## intermetallic CaZn₂ in Imma
DFT-r2SCAN results
√⟨u_a²⟩ of Ca at 298 K: 0.108 Å
rms displacement of Ca along the b axis at 298 K: 0.106 Å
root-mean-square displacement of calcium along the c axis at 298 K: 0.109 Å
√⟨u_a²⟩ of Zn at 298 K: 0.103 Å
rms displacement of Zn along the b axis at 298 K: 0.122 Å
root-mean-square displacement of zinc along the c axis at 298 K: 0.108 Å

## KBaPO₄ (potassium barium orthophosphate) in Pnma
DFT-r2SCAN results
√⟨u_a²⟩ of K at 298 K: 0.145 Å
rms displacement of K along the b axis at 298 K: 0.113 Å
root-mean-square displacement of potassium along the c axis at 298 K: 0.128 Å
√⟨u_a²⟩ of Ba at 298 K: 0.082 Å
rms displacement of Ba along the b axis at 298 K: 0.100 Å
root-mean-square displacement of barium along the c axis at 298 K: 0.087 Å